First-principles data

crystal, symmetry, system, functional, remark, result
In3GaP3Sb, "Cm, #8", -, DFT-r2SCAN, -, shortest bond length from P to its first coordination sphere 2.387 angstrom; d_max from P to its first coordination shell 2.645 angstrom
MoSi4C5, R3m, +1% biaxial strain in the (0001) plane, MACE-MPA-0 (machine-learned potential), -, atomic volume 11.1 Å3/atom
PdCu6Al7, "P2/m, #10", -, DFT-PBEsol, without LO-TO splitting, highest Γ-point phonon frequency 338 cm⁻¹
Sr4MgO5, "I4/m, #87", -, rigid-ion Morse (force field), -, polycrystalline shear modulus in the Voigt-Reuss-Hill approximation 46.20 GPa; polycrystalline Young's modulus (Hill) 116.8 GPa; elastic modulus C11 162.5 GPa; elastic modulus C12 51.60 GPa; elastic modulus C13 34.52 GPa; elastic modulus C33 174.6 GPa